- rhombohedral cadmium metasilicate (CdSiO3) (R32, rhombohedral), in the ZnSiO3 lattice: DFT-PBEsol mean NN distance 1.814 Å, average distance from the Cd site to its 3 nearest neighbors 2.025 Å
- Mo4S6TeSe, sheet, +1.5% biaxial strain in its plane: DFT-PBEsol mean NN distance 2.434 Å, out-of-plane distance between the outermost atoms 3.454 Å, shortest S–neighbor distance in the first coordination shell 2.393 Å, distance from sulfur to the furthest atom in its first coordination sphere 2.414 Å